DFT results

crystal	symmetry	theory	result
RbHoMgCl6	P-31c	r2SCAN+rVV10	energy offset between the first and second valence bands 0.00 eV
Tl(NO3)2	P1	DFT (r2SCAN)	elastic stiffness C24 0.4 GPa; elastic stiffness C25 1.3 GPa; elastic stiffness C26 -1.2 GPa; elastic stiffness C34 -4.2 GPa; elastic stiffness C35 -1.6 GPa; elastic stiffness C36 0.7 GPa